First-principles data

Mn2S3 in R-3c, No. 167 was studied in r²SCAN, where its V/N equals 17.1 Å3/atom.

Zr3TiS2Se6 in C2/m was studied in r²SCAN+D3(BJ), where its V/N equals 24.0 Å3/atom.

Within r²SCAN, MgCd4S3Te2 in R3m, No. 160 (ε_[0001] = -3%, uniaxial) is found to have a V/N of 28.5 Å3/atom.

Pt5Ni2 in I4/mmm, No. 139 (ε_[110] = +0.5%, uniaxial) was studied in MEAM (force field), where its V/N equals 13.9 Å3/atom.